Computed values

DFT (PBEsol) run on Mn23B6 (space group #225), 1.5 GPa (remark: doubtful) finished: DOS within ~0.4 eV of EF = 1.161 states/eV per atom, spin polarization around the Fermi energy = 13.15 %, Hill shear modulus = 139.0 GPa, VRH Young's modulus = 357.4 GPa, elastic stiffness constant C11 = 430.1 GPa, elastic stiffness constant C12 = 201.9 GPa
DFT (PBEsol) run on TiIrSi (space group #62) finished: DOS within ~0.4 eV of EF = 0.641 states/eV per atom
mBEEF run on ordered Ni3Si0.5Ge0.5 (space group #139) finished: DOS within ~0.4 eV of EF = 0.604 states/eV per atom
TASK run on V2Sn3S2Se8 (space group #156), in the unit cell of Ta2Sn3S2Se8 finished: DOS within ~0.4 eV of EF = 0.385 states/eV per atom, spin polarization around the Fermi energy = 72.53 %, largest atomic spin magnetic moment = 1.810 Bohr magnetons
MS-PBEl run on WRu3O8 (space group C2/m), at 5 GPa finished: DOS within ~0.4 eV of EF = 0.527 states/eV per atom
r2SCAN+D3(BJ)-ATM run on Ca2Sc3Se6 (space group #12), in the unit cell of Ca2Sc3S6 finished: DOS within ~0.4 eV of EF = 0.259 states/eV per atom
DFT (PBEsol) run on CoIr2Ni3Si6 (space group P4mm) finished: DOS within ~0.4 eV of EF = 0.518 states/eV per atom
LAK run on Pt6AlIn (space group P4/mmm), P4/mmm order with 67% unlike pairs finished: DOS within ~0.4 eV of EF = 0.617 states/eV per atom